Computed values

At the DD-PBE0 level, an O vacancy holding one H in amorphous In-Ga-Sn-Zn oxide (In:Ga:Sn:Zn = 2:1:1:2) (12 sampled sites that can trap electrons, Fermi level at the conduction band minimum) (remark: a learned potential made the glass; not checked against measurements) shows a percentage of sites favoring the +1 charge state energetically of 92 % and a percentage of sites favoring the -1 charge state energetically of 8 %.
At the DFT-r2SCAN level, the O interstitial at the SiO2/Si0.75Ge0.25(001) interface (Si0.75Ge0.25 strained to Si) (interface 1, 1.9 Å into a-SiO2, charge +1: bonded to 1 Ge + 2 Si, charge -2: bonded to 2 Si) (remark: one site in one model; one charge is only metastable; the same calculation in HSE06 missed its lab check) shows a (0/-1) charge transition level above the VBM of Si0.75Ge0.25 of 1.75 eV.
At the DFT-r2SCAN level, an O atom (bonded to 1 In, 1 Ga and 2 Zn; 3.52 Å from the defect) at interstitial H (charge -1; as a hydroxyl; nearest metals Ga at 2.3 Å, Zn at 2.3 Å, Zn at 2.6 Å, Zn at 2.7 Å and Zn at 2.8 Å) in a-In–Ga–Zn–O with cation ratio In:Ga:Zn = 1:3:6 (remark: not checked against measurements; a learned potential made the glass; metals trap two of the electrons, and in HSE06 such forms are almost never as stable as charge +1; without the cell's charged background, about 0.2 eV higher per unit of positive charge; with the core hole its sign may differ) shows an O 1s binding energy shift in the initial-state approximation, relative to the O mean in the pristine film of 0.91 eV and an initial-state ΔBE(O 1s) vs. the same atom without the defect of 0.23 eV.
According to HISS, a chromium dopant on an aluminum site (Cr(Al)) in rhombohedral perovskite LaAlO3 (M_tot = 2 μ_B at q = +1, M_tot = 3 μ_B at q = 0) (remark: the carrier changes its orbital on the way; such barriers missed their lab check, and real ones can be far lower) has a ΔEb for h⁺ capture (Marcus), initial charge state 0 of 0.06 eV.
According to r2SCAN+rVV10, wurtzite-type ZnO with calcium substituted on 8.33% of the cation sites (film orientation (0001), biaxial strain -1%, one Zn44Ca4O48 SQS, switching path: uniform, via layered hexagonal) (remark: not checked against measurements) has a polarization reversal barrier of 272.2 meV per formula unit, a reaction energy of polarization switching, E_final − E_initial, without dopant rearrangement of 0.1 meV per formula unit and a ferroelectric polarization Ps along c, half of the total reversal 2P_s of 85.5 μC/cm².
At the vdW-DF2 level, Mo(CO)6 adsorbed on the bare (110) facet of Ta (non-dissociative adsorption, θ = 0.81 nm⁻²) shows a shortest Mo-Ta bond length between adsorbate and surface of 2.86 Å.
At the DFT-r2SCAN level, bulk AlAs (F-43m) in which Si substitutes for 6.25% of the Al (N_Si = 1.4×10²¹ cm⁻³) (periodic dopants in charge state q = 0, undoped lattice parameters from r2SCAN, w/o SOC) (remark: the same calculation in HSE06 missed its lab check) shows a calculated host band gap change from the same number of free electrons alone (jellium countercharge, no dopant atoms) of -0.020 eV, a conductivity effective mass of the undoped host with an equal electron concentration in jellium of 0.438 m₀ and a bare plasma frequency ωp of the dopant-free host with equally many electrons in jellium of 2.07 eV.
At the r2SCAN ΔSCF on r2SCAN+rVV10 geometries level, a Cl atom (in ClH2Si; bonded to Si) of the adsorbed product of the step SiH2Cl2 → SiH2Cl* + Cl* on adsorbate-free Cu(110) (adsorbed at a surface density of 0.93 × 10¹⁴ per cm²) (remark: its lab check passed, but had no case like this; the product may have lower forms) shows a binding energy of the Cl 2p3/2 photoemission line (zero at the Fermi level, calibrated using one measured line) of 198.99 eV.
According to r2SCAN+rVV10, WOCl4 on clean monoclinic ZrO2(-111) (non-dissociative adsorption, θ = 0.75 nm⁻²) (remark: partly dissociated, with a bond stretched by over 18%) has an adsorbate net charge from Bader analysis of -0.32 e and a vacuum energy level shift on adsorption of 0.90 eV.
According to DFT-r2SCAN, Al3Sc (space group Pm-3m) (L12-ordered, fully relaxed [211] tensile test) (remark: past the first instability in r2SCAN) has a smallest Christoffel matrix eigenvalue ρv² over all directions at 17.5% tensile strain of 16.5 GPa and a smallest Christoffel matrix eigenvalue ρv² over all directions at 20% tensile strain of 11.6 GPa.
According to HSE06-D3(BJ)//r2SCAN+rVV10 with a CCSD(T) cluster correction, the etch step (*O)2SiF2 + HF(g) → (*O)SiF3 + *OH (HF breaking the Si-O back bond; once the site has reacted with 1 HF) on amorphous SiO2 slab carrying 4.1 F atoms per nm² of surface (Si site with initial bond lengths Si-F 1.56, 1.57 Å and Si-O 1.60, 1.60 Å, breaking the 1.60 Å bond, 1.45 nm² cell) (remark: r2SCAN+rVV10 missed its lab check on barriers; one patch of a glass that a learned potential made; one site of one small amorphous model; the surface is metastable, as it has a lower form) has a barrier height ΔE‡ above the adsorbed pre-reaction complex of 1.33 eV, a relative TS energy (separated reactants = 0) of 1.02 eV, a ΔE‡_rev of 1.35 eV and an Ea,overall (largest value of later-state energy minus earlier-state energy) of 1.33 eV.
At the r2SCAN+rVV10 level, SiH3(NMe2) adsorbed on bare monoclinic WO3(001) (non-dissociative adsorption, θ = 0.92 nm⁻²) (remark: at best metastable, as a reacted form is lower in r2SCAN+rVV10) shows an adsorbate net charge from Bader analysis of 0.14 e and a vacuum energy level shift on adsorption of -0.60 eV.
According to HSE06 ΔSCF on r2SCAN+rVV10 geometries, a C atom (in C2H6Ga; bonded to 3 H and Ga; one of 2 alike) of reacted GaMe3 (split into C2H6Ga (on Ge) and CH3 (on Si)) on buckled-dimer Si0.5Ge0.5(100)p(2×2) surface without adsorbates (adsorbed at a surface density of 0.82 × 10¹⁴ per cm²) (remark: its lab check passed, but had no case like this; one random arrangement of the alloy; other products may be lower) has a C 1s core-level binding energy (CLBE, from the surface's pre-adsorption vacuum level, aligned to one measured peak) of 288.77 eV.
According to r2SCAN ΔSCF, an O atom (neighbours Ga at 1.84 Å (which has 4 O), In at 2.13 Å (5 O), In at 2.18 Å (6 O); 2.51 Å from the defect) at an O vacancy (charge 0; the missing O was bonded to 1 In and 2 Ga; nearest metals Ga at 1.5 Å, Ga at 1.7 Å, In at 2.2 Å, Ga at 3.5 Å and Ga at 3.6 Å) in non-crystalline In-Ga oxide of metal composition In:Ga = 1:5 (remark: not checked against measurements; a learned potential made the glass) has an O 1s XPS binding energy shift vs. the mean over O atoms in the defect-free film of -0.03 eV.
According to harmonic transition-state theory on RPBE//rev-vdW-DF2, SiHCl3* → SiHCl2* + Cl* on Ta-precovered, Si-terminated TaSi2(10-12) (17.7 Ta/nm²) (in-plane cell area 1.53 nm²) (remark: the layer has a lower arrangement that the search missed; the saddle is mainly another motion than the bond's breaking; further bonds break past the saddle) has a log10 of the reactive sticking coefficient at 300 °C of -5.9.
At the PBE0-D3(BJ)//ωB97X-D3(BJ) level, gaseous SeMe(NHtBu) (name: (tert-butylamido)(methyl)selenium) (remark: not checked against measurements) shows a vertical ionization energy of 8.07 eV.
At the r2SCAN+rVV10 on rescaled rev-vdW-DF2 geometries level, Pd_W in WSi2(112) (tetragonal, Si-terminated, site depth 1.2 Å) (remark: the same calculation in rev-vdW-DF2 missed its lab check on pure metals) shows an E_sub (Pd replacing W, solid Pd and W as references) of 0.56 eV and an energy of the impurity at this site relative to the same kind of site 5.1 Å deep (negative means more stable here) of -0.90 eV.
At the r2SCAN+rVV10 level, Cl_ad on free-standing 1L 2H-WSe2 at ε_biax = −2% shows a q at EF = E_VBM + Eg/2 of -1 e.
At the ωB97X-D3(BJ) level, the gas-phase ligand exchange Hf(N(CH3)2)3Cp + Si2H6 → HfH(N(CH3)2)2Cp + CH3N(CH3)SiH2SiH3 shows a distance between the newly bonded Hf and H atoms in the first product of 1.88 Å, a MBO(Hf–H) for the new bond in the first product of 0.98, a Hirshfeld stockholder charge on the first product's hafnium atom of 0.54 e, a d(Si–N) of the new bond in the second product of 1.72 Å, a second-product Mayer bond order for the newly created Si–N bond of 1.12 and a q(Si) (Hirshfeld, reaction site, second product) of 0.26 e.
At the harmonic transition-state theory on rev-vdW-DF2 level, the decomposition of CoCl2* to CoCl* + Cl* over Co/Si-terminated CoSi(100) in the presence of coadsorbed N(CH3)2 (3.4 nm⁻²) (in-plane cell area 1.17 nm²) (remark: this method missed its lab check on clean surfaces' barriers) shows a log10 of the forward rate constant in s⁻¹ at 200 °C of 8.5, a log10 of the forward rate constant in s⁻¹ at 300 °C of 9.3, a log10 of the forward rate constant in s⁻¹ at 400 °C of 9.9, a log10 kb (s⁻¹ per site, unit coverages) at 300 °C of 3.6 and a base-10 logarithm of the reaction probability per incident gas molecule at 300 °C, if not blocked by the layer of 0.0.
At the r2SCAN+rVV10 level, a free-standing (001) film of 6 cation layers cut from monoclinic (P21/c) ZrO2 (2×1 cell, bare, doped with 1 Nb for Zr and 1 N for O per 54 Å² cell, dopants in the second cation layer) (remark: not checked against measurements) shows a niobium dissolution energy (monoclinic NbON in, monoclinic ZrO2 out) of 0.383 eV per Nb and a doping-induced shift of the dopant-side vacuum level relative to the far-side vacuum level of 0.15 eV.
At the HISS level, O interstitial close to the Ge(001)/HfO2 interface (0.5 Å into the Ge from interface 1, the upper (001) face of Ge against HfO2, bonded to 2 Ge at charge +2, bonded to 1 Ge + 1 Hf at charge -2) (remark: one site in one model; includes a wider rearrangement of the stack; not converged with the cell's size; the same calculation in HSE06 missed its lab check) shows an effective electron correlation energy, U_eff, of the defect in charge state +1 of -0.81 eV.
According to detailed balance with unit sticking on optB88-vdW//rev-vdW-DF2, adsorbed AlCl2I on θ-CuAl2(101) with mixed Al/Cu termination (remark: the same calculation in rev-vdW-DF2 missed its lab check on binding energies) has a log₁₀ of the desorption rate coefficient in s⁻¹ at 200 °C of -0.9, a log₁₀ of the desorption rate coefficient in s⁻¹ at 300 °C of 2.1 and a log₁₀ of the desorption rate coefficient in s⁻¹ at 400 °C of 4.2.
At the DFT-r2SCAN level, Si in place of C close to the boundary between the Al2O3 film and the 4H-SiC(0001) substrate (5.8 Å from interface 2 toward the 4H-SiC bulk, C face (000-1) of 4H-SiC in contact with Al2O3, Si-coordinated site, CN = 4) (remark: one site in one model; shallow levels aren't counted) shows a stable charge state at the VBM of 4H-SiC of 1 e and a thermodynamically stable charge state with the Fermi level at the 4H-SiC CBM of 0.00 e.
According to transition-state theory on PBEsol with r2SCAN+rVV10's prefactor, a lone Cu atom adsorbed on Au(111) with both in-plane lattice constants expanded by 1.5% (remark: not checked against measurements) has a k_hop per path along the easiest direction (T = 25 °C) of 1.7e+10 s⁻¹ and a k_hop per path along the easiest direction (T = 100 °C) of 4.8e+10 s⁻¹.
According to LAK on r2SCAN geometries, an In atom (with a share of the trapped electrons; neighbours O at 2.05, 2.12 and 2.18 Å; nearest metal In at 2.81 Å; 3.8 Å from the defect) at interstitial H (charge -1; as a hydroxyl; nearest metals In at 2.6 Å, In at 2.6 Å, In at 2.7 Å, Ga at 3.1 Å and In at 3.1 Å) in a-In–Ga–Zn–O with cation ratio In:Ga:Zn = 4:1:1 (remark: such values missed their lab check, which had only other elements; a learned potential made the glass; metals trap two of the electrons, and in HSE06 such forms are almost never as stable as charge +1; includes a lasting rearrangement of the glass) has a nuclear quadrupole interaction constant C_Q(¹¹⁵In) of -291 MHz and a η (EFG) of 0.63.
According to HSE06 ΔSCF on r2SCAN geometries, a zirconium dopant on a gallium site complexed with a calcium dopant on a gallium site (Zr(Ga)–Ca(Ga)) in β-Ga2O3 (space group C2/m) (charge 0, on the Ga site with 6 O at 1.94 to 2.07 Å, atom: Ca with 6 O at 2.16 to 2.35 Å, part of the defect) (remark: such values missed their lab check, which had only other elements) has a Ca 2p XPS chemical shift vs. Ca on the Ga site (q = -1) of 0.50 eV.
At the transition-state theory on PBEsol level, a single Al adatom on Ir(110) (remark: the same calculation in r2SCAN+rVV10 missed its lab check on barriers; the prefactor is assumed, and may be tenfold off) shows a site-exchange rate per path with a top-layer atom, 25 °C of 5.7e-06 s⁻¹, a site-exchange rate per path with a top-layer atom, 100 °C of 0.021 s⁻¹, a site-exchange rate per path with a top-layer atom, 250 °C of 230 s⁻¹ and a site-exchange rate per path with a top-layer atom, 400 °C of 41000 s⁻¹.
At the PBEsol ΔSCF on r2SCAN+rVV10 geometries level, an O atom (bonded to C, and to Ti of the surface) of intact adsorbed butanal on hydroxylated anatase TiO2(001) surface (4.7 terminal OH/nm²) (adsorbed at a surface density of 0.78 × 10¹⁴ per cm²) (remark: not checked against measurements; the real surface's full reconstruction is left out; at best metastable, as a reacted form is lower; a bond of the surface opens) shows a core-level O 1s binding-energy shift (relative to O bonded to C in gaseous butanal) of -1.30 eV.
At the DD-PBE0 on HSE06 geometries level, N on O's site next to Zn on Sn's site in rutile SnO2 (space group P42/mnm) (charge +2, spin 1/2, about C1 symmetry, nucleus: Sn with 6 O at 2.02 to 2.14 Å, 3.18 Å from the atom with the most spin) shows a spin-up minus spin-down electron count in the atom's Voronoi cell of 0.000 electrons.
According to r2SCAN with HSE06 band edges, a cobalt dopant on an indium site (Co(In)) in ordered In0.25Al0.75As (space group P-43m) (alloy with ordered site occupancies) (remark: not converged with the cell's size; less sure for a partly filled d or f shell; this method missed its lab check) has an acceptor ionization energy (0/-1) of 0.39 eV and a (0/-1) acceptor level below the conduction band of 1.76 eV.
According to DFT-PBEsol, interface diffusion of F along the Ir(111)‖3C-SiC(111) coincidence interface (Si-terminated 3C-SiC) (surface cell ratio 4:3, misorientation 30°, ε1 = 1.9% and ε2 = 1.9% in SiC) (remark: the same calculation in r2SCAN missed its lab check; an idealized interface) has a segregation energy relative to the most stable site in bulk Ir (negative = favourable) of -2.38 eV.